Simulation summary

Within r²SCAN, cubic Ni₃Sb (Pm-3m) is found to have an electron occupation of the 3d subshell per nickel atom of 8.9, a centre of gravity of the occupied Ni 3d states with respect to the Fermi energy of -2.05 eV, an electron occupation of the 5s subshell per antimony atom of 1.6, a centre of gravity of the occupied Sb 5s states with respect to the Fermi energy of -11.11 eV, an electron occupation of the 5p subshell per antimony atom of 3.5 and a centre of gravity of the occupied Sb 5p states with respect to the Fermi energy of -5.47 eV.

Within r2SCAN+rVV10, orthorhombic PbCsPS₄ (Pnma) is found to have an electron occupation of the 3p subshell per sulfur atom of 4.7 and an occupied S 3p band center relative to the valence band maximum of -1.98 eV.

Within r2SCAN+rVV10, C30H24Cl2CuN4O2 (P-1) is found to have an electron occupation of the 2p subshell per carbon atom of 2.7, an occupied C 2p band center relative to the valence band maximum of -5.40 eV, an electron occupation of the 2p subshell per oxygen atom of 4.6, an occupied O 2p band center relative to the valence band maximum of -4.38 eV, an electron occupation of the 3p subshell per chlorine atom of 5.6 and an occupied Cl 3p band center relative to the valence band maximum of -1.82 eV.

Within r²SCAN, La2CuSn3 (Fmmm) is found to have an electron occupation of the 5s subshell per tin atom of 1.3, a centre of gravity of the occupied Sn 5s states with respect to the Fermi energy of -7.94 eV, an electron occupation of the 5p subshell per tin atom of 2.9 and a centre of gravity of the occupied Sn 5p states with respect to the Fermi energy of -2.70 eV.

Within r²SCAN, triclinic Cu₄P₃Se₄ (P-1) is found to have an electron occupation of the 3d subshell per copper atom of 9.8, an occupied Cu 3d band center relative to the valence band maximum of -2.39 eV, an electron occupation of the 3p subshell per phosphorus atom of 3.3, an electron occupation of the 4p subshell per selenium atom of 4.6 and an occupied Se 4p band center relative to the valence band maximum of -3.69 eV.

tetragonal InMn₂Zr₃ (P4/mmm) was studied in r²SCAN, where its electron occupation of the 4d subshell per zirconium atom equals 3.2, its centre of gravity of the occupied Zr 4d states with respect to the Fermi energy equals -1.68 eV, its electron occupation of the 3d subshell per manganese atom equals 5.5, its centre of gravity of the occupied Mn 3d states with respect to the Fermi energy equals -2.87 eV, its electron occupation of the 5s subshell per indium atom equals 1.1 and its centre of gravity of the occupied In 5s states with respect to the Fermi energy equals -6.10 eV.

tetragonal Al₉ZnSc₂ (P4/mmm) was studied in r²SCAN, where its electron occupation of the 3d subshell per scandium atom equals 2.2, its centre of gravity of the occupied Sc 3d states with respect to the Fermi energy equals -2.14 eV, its electron occupation of the 3d subshell per zinc atom equals 9.9, its centre of gravity of the occupied Zn 3d states with respect to the Fermi energy equals -7.92 eV, its electron occupation of the 3p subshell per aluminum atom equals 2.2 and its centre of gravity of the occupied Al 3p states with respect to the Fermi energy equals -3.95 eV.

LaMnAlGe2 (I-4m2) was studied in r²SCAN, where its electron occupation of the 5d subshell per lanthanum atom equals 2.3, its centre of gravity of the occupied La 5d states with respect to the Fermi energy equals -2.67 eV, its electron occupation of the 4f subshell per lanthanum atom equals 0.2, its centre of gravity of the occupied La 4f states with respect to the Fermi energy equals -1.78 eV, its electron occupation of the 3d subshell per manganese atom equals 5.6 and its centre of gravity of the occupied Mn 3d states with respect to the Fermi energy equals -3.18 eV.

Within r2SCAN+rVV10, triclinic PtC₈H₁₂S₄ (P-1) is found to have an electron occupation of the 5d subshell per platinum atom of 8.5, an occupied Pt 5d band center relative to the valence band maximum of -3.44 eV, an electron occupation of the 2p subshell per carbon atom of 3.2, an electron occupation of the 1s subshell per hydrogen atom of 0.6, an occupied H 1s band center relative to the valence band maximum of -5.76 eV and an electron occupation of the 3p subshell per sulfur atom of 4.2.

Er-124 (Cu₄ErBa₂O₈) was studied in r²SCAN, where its electron occupation of the 2p subshell per oxygen atom equals 5.1 and its centre of gravity of the occupied O 2p states with respect to the Fermi energy equals -3.21 eV.

monoclinic Al₂ZnTe₂Se₂ (C2) was studied in r2SCAN+rVV10, where its electron occupation of the 3d subshell per zinc atom equals 10, its occupied Zn 3d band center relative to the valence band maximum equals -6.78 eV, its electron occupation of the 3p subshell per aluminum atom equals 1.7, its electron occupation of the 5s subshell per tellurium atom equals 1.7, its occupied Te 5s band center relative to the valence band maximum equals -10.81 eV and its electron occupation of the 5p subshell per tellurium atom equals 4.5.

Within r²SCAN, cubic ordered In₀.₂₅Ga₀.₇₅N (P-43m) is found to have an electron occupation of the 4p subshell per gallium atom of 1.0, an occupied Ga 4p band center relative to the valence band maximum of -3.40 eV, an electron occupation of the 2p subshell per nitrogen atom of 4.2 and an occupied N 2p band center relative to the valence band maximum of -2.67 eV.

orthorhombic RhNiMg₄La₂ (Amm2) was studied in r²SCAN, where its electron occupation of the 5d subshell per lanthanum atom equals 2.7, its centre of gravity of the occupied La 5d states with respect to the Fermi energy equals -1.81 eV, its electron occupation of the 4f subshell per lanthanum atom equals 0.2, its centre of gravity of the occupied La 4f states with respect to the Fermi energy equals -1.32 eV, its electron occupation of the 3d subshell per nickel atom equals 9.0 and its centre of gravity of the occupied Ni 3d states with respect to the Fermi energy equals -1.58 eV.

C13H14N2O (P-1) was studied in r2SCAN+rVV10, where its electron occupation of the 2p subshell per carbon atom equals 2.8, its occupied C 2p band center relative to the valence band maximum equals -5.17 eV, its electron occupation of the 1s subshell per hydrogen atom equals 0.7, its occupied H 1s band center relative to the valence band maximum equals -5.56 eV, its electron occupation of the 2p subshell per oxygen atom equals 4.6 and its occupied O 2p band center relative to the valence band maximum equals -3.67 eV.

RbFe3(SeO4)2(OH)6 (R-3m) was studied in r2SCAN+U, where its electron occupation of the 4p subshell per selenium atom equals 1.4, its occupied Se 4p band center relative to the valence band maximum equals -6.26 eV, its electron occupation of the 2p subshell per oxygen atom equals 5.0 and its occupied O 2p band center relative to the valence band maximum equals -3.30 eV.

orthorhombic AlZn₅Sc₂ (Amm2) was studied in r²SCAN, where its electron occupation of the 3d subshell per scandium atom equals 2.4, its centre of gravity of the occupied Sc 3d states with respect to the Fermi energy equals -1.68 eV, its electron occupation of the 3d subshell per zinc atom equals 9.9, its centre of gravity of the occupied Zn 3d states with respect to the Fermi energy equals -7.53 eV, its electron occupation of the 3p subshell per aluminum atom equals 3.1 and its centre of gravity of the occupied Al 3p states with respect to the Fermi energy equals -3.34 eV.

orthorhombic GaZnCu₂Sr (Imm2) was studied in r²SCAN, where its electron occupation of the 3d subshell per copper atom equals 9.8, its centre of gravity of the occupied Cu 3d states with respect to the Fermi energy equals -2.95 eV, its electron occupation of the 3d subshell per zinc atom equals 10, its centre of gravity of the occupied Zn 3d states with respect to the Fermi energy equals -7.39 eV, its electron occupation of the 4s subshell per gallium atom equals 1.6 and its centre of gravity of the occupied Ga 4s states with respect to the Fermi energy equals -6.16 eV.

monoclinic C₈H₇ClO₃ (P2₁) was studied in r2SCAN+rVV10, where its electron occupation of the 3p subshell per chlorine atom equals 5.1 and its occupied Cl 3p band center relative to the valence band maximum equals -2.89 eV.

Within r2SCAN+rVV10, rhombohedral ZnHgSeS (R3m) is found to have an electron occupation of the 5d subshell per mercury atom of 10, an occupied Hg 5d band center relative to the valence band maximum of -6.49 eV, an electron occupation of the 3d subshell per zinc atom of 10, an occupied Zn 3d band center relative to the valence band maximum of -6.54 eV, an electron occupation of the 4p subshell per selenium atom of 5.1 and an occupied Se 4p band center relative to the valence band maximum of -2.63 eV.

Within r²SCAN, trigonal CaGeSeO₆ (P-31c) is found to have an electron occupation of the 4s subshell per germanium atom of 0.6, an occupied Ge 4s band center relative to the valence band maximum of -7.37 eV, an electron occupation of the 4p subshell per germanium atom of 1.0, an occupied Ge 4p band center relative to the valence band maximum of -4.31 eV, an electron occupation of the 4p subshell per selenium atom of 1.4 and an occupied Se 4p band center relative to the valence band maximum of -5.90 eV.

Within r²SCAN, Ag2PbGeS4 (Ama2) is found to have an electron occupation of the 4d subshell per silver atom of 9.8, an occupied Ag 4d band center relative to the valence band maximum of -3.50 eV, an electron occupation of the 6s subshell per lead atom of 2.0, an occupied Pb 6s band center relative to the valence band maximum of -7.55 eV, an electron occupation of the 6p subshell per lead atom of 1.5 and an electron occupation of the 4s subshell per germanium atom of 1.2.

orthorhombic RhFeGe₂ (Pmc2₁) was studied in r²SCAN, where its electron occupation of the 3d subshell per iron atom equals 6.7, its centre of gravity of the occupied Fe 3d states with respect to the Fermi energy equals -2.94 eV, its electron occupation of the 4d subshell per rhodium atom equals 8.4, its centre of gravity of the occupied Rh 4d states with respect to the Fermi energy equals -2.99 eV, its electron occupation of the 4s subshell per germanium atom equals 1.4 and its centre of gravity of the occupied Ge 4s states with respect to the Fermi energy equals -9.11 eV.

Within r²SCAN, tetragonal Mn₂YSi₂ (I4/mmm) is found to have an electron occupation of the 4d subshell per yttrium atom of 2.3, a centre of gravity of the occupied Y 4d states with respect to the Fermi energy of -2.70 eV, an electron occupation of the 3d subshell per manganese atom of 5.9, a centre of gravity of the occupied Mn 3d states with respect to the Fermi energy of -2.17 eV, an electron occupation of the 3p subshell per silicon atom of 3.1 and a centre of gravity of the occupied Si 3p states with respect to the Fermi energy of -3.32 eV.

Within r²SCAN, tetragonal Ga₂Pd₉Hf (P4/mmm) is found to have an electron occupation of the 4p subshell per gallium atom of 1.9 and a centre of gravity of the occupied Ga 4p states with respect to the Fermi energy of -3.78 eV.